Lu3SnC [Pm-3m], r2SCAN structure
functional: r²SCAN+SOC + Boltzmann transport with a constant mean free path
remark: not checked against measurements
transverse orbital magnetoresistance Δρ/ρ (averaged over three axes, with field times mean free path at 100 T nm): 0.41 %
transverse orbital magnetoresistance Δρ/ρ (averaged over three axes, with field times mean free path at 1000 T nm): 16 %
longitudinal orbital magnetoresistance Δρ/ρ (averaged over three axes, with field times mean free path at 100 T nm): 0.058 %
longitudinal orbital magnetoresistance Δρ/ρ (averaged over three axes, with field times mean free path at 1000 T nm): 2.1 %

silyl-transfer reaction NbBr₅ + SiH₄ → Nb(SiH₃)Br₄ + HBr in the gas phase
functional: transition-state theory with Eckart tunneling on r²SCAN-D4//ωB97X-D3(BJ)
remark: not checked against measurements
log10 of the rate constant in cm³ molecule⁻¹ s⁻¹ (100 °C, high-pressure limit): -29.2
log10 of the rate constant in cm³ molecule⁻¹ s⁻¹ (200 °C, high-pressure limit): -25.7
log10 of the rate constant in cm³ molecule⁻¹ s⁻¹ (300 °C, high-pressure limit): -23.5
log10 of the rate constant in cm³ molecule⁻¹ s⁻¹ (400 °C, high-pressure limit): -21.9

GaN [P6₃mc], ordered alloy with aluminum at a site fraction x = 1/4 on the gallium sublattice, wurtzite structure, neutral Ga3AlN4 cell of symmetry P3m1, Al fills whole (0001) planes, in tension along [0001], other stresses relaxed
functional: r2SCAN
distance between the Ga-N neighbours that the load stretches most (at 17.5% tensile strain): 2.468 Å

CCHO adsorbed on Ru(0001)
functional: rev-vdW-DF2
shortest bond from adsorbate C to surface Ru: 2.00 Å
shortest bond from adsorbate O to surface Ru: 2.08 Å
C-C bond length within the adsorbate: 1.45 Å
C-H bond length within the adsorbate: 1.10 Å
C-O bond length within the adsorbate: 1.33 Å

YCoSi₂ [Cmcm], r2SCAN structure, axes c < a < b
functional: PBEsol
product ρλ of resistivity and mean free path (constant mean free path, along a): 11.2 ×10⁻¹⁶ Ω m²
product ρλ of resistivity and mean free path (constant mean free path, along b): 31.7 ×10⁻¹⁶ Ω m²
product ρλ of resistivity and mean free path (constant mean free path, along c): 8.50 ×10⁻¹⁶ Ω m²
product ρλ of resistivity and mean free path (constant mean free path, from the conductivity's mean over directions): 12.6 ×10⁻¹⁶ Ω m²

L12 ZrRh₃ [Pm3̄m]
functional: PBEsol
remark: not checked against measurements
product ρλ of resistivity and mean free path (constant mean free path): 7.08 ×10⁻¹⁶ Ω m²

amorphous TiO2 with 4.1 OH per nm², reaction MoCl5 → MoCl4* + Cl* (with one of the surface's O pulled off it and onto the Mo), 1.46 nm² cell, gas at 10 Pa
functional: transition-state theory on rev-vdW-DF2//r²SCAN+rVV10
remark: this method missed its lab check on sticking probabilities; a higher saddle may lie on the way; includes a surface proton's move; one patch of a glass that a learned potential made; other bonds change too
Arrhenius activation energy of the reaction from the adsorbed state (250 °C): 0.11 eV
log10 of the rate constant of the reaction from the adsorbed state in s⁻¹ (250 °C): 11.7
log10 of the forward rate per site in s⁻¹, ignoring the reverse reaction (250 °C): 4.1

Rh adatom at a close-packed Cu(100) step
functional: r²SCAN+rVV10
remark: this method missed its lab check on metal adatoms; the adatom is metastable, as it's lower once it enters or rearranges the surface
adsorption energy at the step's foot, from the free atom (negative if bound): -4.712 eV

non-crystalline In–Ga–Zn oxide with [In]:[Ga]:[Zn] = 2:1:2, O atom (bonded to 3 In and 1 Ga; 3.07 Å from the defect) at interstitial H (charge -1; as a hydroxyl; nearest metals Zn at 2.5 Å, In at 2.6 Å, Ga at 2.6 Å, Zn at 2.6 Å and Zn at 2.7 Å)
functional: HSE06 on r²SCAN geometries
remark: such values missed their lab check; a learned potential made the glass; it may ionize in a larger cell; metals trap two of the electrons, and in HSE06 such forms are almost never as stable as charge +1
quadrupole coupling C_Q of ¹⁷O: -4.81 MHz

wurtzite AlN [P6₃mc], B(Al) defect, charge +1, spin 1/2, about Cs symmetry, nucleus: B with 3 N at 1.53 Å, part of the defect, 2.7 Å from the atom with the most spin
functional: r²SCAN on HSE06 geometries
quadrupole coupling eQVzz/h of ¹¹B: 3.68 MHz
net spin on the atom (in its Voronoi cell): -0.001 electrons

AlMeCl2 adsorbed on fluorinated monoclinic HfO2(-111), with 18.3 F per nm², coverage 0.76 per nm², intact
functional: r²SCAN+rVV10
remark: not checked against measurements; counts from the monomer, though the vapour can be largely dimers; the surface is metastable, as it has a lower form; a bond of the surface opens
adsorption energy (negative if bound): -1.53 eV

one S atom filling a single Mo vacancy 3.1 Å beneath the Si-terminated (112) facet of tetragonal-phase MoSi₂, S relaxes off the site
functional: rev-vdW-DF2
remark: this method missed its lab check on pure metals
substitution energy (S taken from gaseous H2S minus H2, Mo returned to solid Mo): 3.65 eV
segregation energy (from the like site 5.0 Å deep, negative if this site is favored): -0.80 eV